Computed values

Q: What does r2SCAN+rVV10 give for AgCu3S5 (silver copper sulfide) (space group R3m)?
A: The E_f is -0.1 eV atom⁻¹.

Q: What does r2SCAN give for ZnMnSe2 (zinc manganese selenide) (space group P3m1)?
A: The E_f is -0.9 eV atom⁻¹.

Task: estimate the r2SCAN result for ErGaO3 (erbium gallium oxide) (space group Cmcm) (remark: 4f moments left out).
Answer: net magnetic moment μ 0.0 μ_B/atom

Q: What does r2SCAN give for PdRuO4 (palladium ruthenium oxide) (space group Cmmm)?
A: The largest site-resolved magnetic moment is 0.98 μ_B, the saturation magnetization is 0.00 T, the absolute DOS spin polarization at EF is 0.0 % and the energy advantage of parallel spin alignment over the best alternative arrangement is -55 meV per magnetic atom.